According to r²SCAN+rVV10, a SrAg<sub>5</sub>(10-10) (P6/mmm)/Fe(110) (Im-3m) stack has a work of separation (WoS) of 2.56 J/m^2, a minimum interfacial distance of 2.55 angstrom and a Φ(SrAg<sub>5</sub>) − Φ(Fe) of -0.81 eV.